Calculated properties

Pt₃ScY₂ (space group No. 71) by PBEsol, quasi-harmonic to first order => direction-averaged linear CTE at 300 K from PBEsol 10.0 ppm/K, PBEsol mean coefficient of linear thermal expansion (CLTE) between 300 and 1000 K 10.4 ppm/K, thermodynamic Gruneisen parameter γth from PBEsol at T = 300 K 1.81
AlRbSe₂ (space group No. 15) by r²SCAN+rVV10 => density 3.65 g cm⁻³, energy above the convex hull of competing phases 21 meV/atom, atomization energy per atom 3.83 eV/atom
CsI₂Rb (space group No. 166) by HSE06 => computed lowest direct bandgap 4.94 eV
Cl₃NaV (space group No. 148) by r²SCAN+U => computed VBM–CBM gap 3.21 eV
Ga₂PdTe₄ (space group No. 87), no spin by r²SCAN => formation energy from the elements -0.38 eV/atom
MnO₄V (space group No. 15) by r²SCAN+U => density 3.86 g cm⁻³, energy above the convex hull of competing phases 0 meV/atom
B₇H₃O₉ (space group No. 146) by PBE => volume per atom 27.6 Å3/atom
Hf2Ni2OsIr3 (space group Cmmm) by r²SCAN => volume per atom 14.5 Å3/atom
InIr₂K₃O₉ (space group No. 164) by r²SCAN => largest atom-resolved magnetic moment 0.89 Bohr magnetons, magnetic polarization J 0.00 T, E(lowest non-FM order) − E(FM) -208 meV per magnetic atom
AsCo₅Mn₂ (space group No. 123) by r²SCAN => total magnetic moment per atom 1.92 μB per atom
Ac4Cu3IrO12 (space group P-1) by r²SCAN => computed VBM–CBM gap 0.00 eV
Zr2Fe3Si4 (space group Cmce) by r²SCAN => largest atom-resolved magnetic moment 1.97 Bohr magnetons, magnetic polarization J 0.20 T, magnitude of the spin polarization at the Fermi level 12 %, E(lowest non-FM order) − E(FM) -5 meV per magnetic atom
Al₂MnNiO₆ (space group No. 146), compare: mixture by LDA => V0 (LDA) 8.53 Å3/atom, LDA formation energy -2.452 eV/atom, LDA max. site moment 2.11 Bohr magnetons
K₃P (space group No. 194), P-site vacancy (VP) by the study of a defect (r²SCAN+rVV10, against HSE06's band edges) => defect formation energy E_f (EF at midgap, most favorable chemical potentials) 0.43 eV
CdIn₂Se₄ (space group No. 121) by HSE06 => computed lowest direct bandgap 1.73 eV [measured: CdIn2Se4 (α, P-42m): smallest direct gap 1.73 eV (absorption edge)]
FO₃SeY (space group No. 11) by HSE06 => volume per atom 16.8 Å3/atom
Sr2RhC2 (space group P-3m1) by r²SCAN => total magnetic moment per atom 0.03 μB per atom
hafnon (HfO₄Si) by an optimally tuned hybrid (PBE-based) => tuned short-range exact-exchange mixing parameter 31.9 %, second central moment of the Wannier function used in the tuning procedure 0.98 Å²
B₂ReV (space group No. 109) by PBE => density 11.29 g cm⁻³, energy above the convex hull of competing phases 20 meV/atom, atomization energy per atom 7.01 eV/atom, total density of states (TDOS) at EF 0.40 per eV per atom
BaF₄Pd (space group No. 131) by r²SCAN => formation energy from the elements -2.77 eV/atom
SiTiY (space group No. 129) by PBE => formation energy from the elements -0.68 eV/atom
CoFeTe₂ (space group No. 164) by r²SCAN+rVV10 => formation energy from the elements -0.01 eV/atom
LuSeI (space group Pmmn) by r²SCAN => total magnetic moment per atom 0.00 μB per atom
GeMn₄P₃Sr₂ (space group No. 123) by r²SCAN => volume per atom 19.8 Å3/atom